the gas-phase oxidative addition RhH(CO)3 + PH3 → RhH2(PH2)(CO)3 was studied in ωB97X-D3(BJ), where its first reactant's Hirshfeld charge on rhodium equals 0.07 e, its length of the reacting P–H bond in the second reactant equals 1.42 Å, its MBO of the reacting P–H bond in reactant 2 equals 0.98 and its q_Hirshfeld(P) in reactant 2 equals 0.02 e. the gas-phase oxidative addition Rh(acac)(cod) + CH4 → RhH(acac)(CH3)(cod) (acac: acetylacetonate, cod: 1,5-cyclooctadiene) was studied in ωB97X-D3(BJ), where its first reactant's Hirshfeld charge on rhodium equals 0.34 e, its length of the reacting C–H bond in the second reactant equals 1.10 Å, its MBO of the reacting C–H bond in reactant 2 equals 1.00 and its q_Hirshfeld(C) in reactant 2 equals -0.17 e.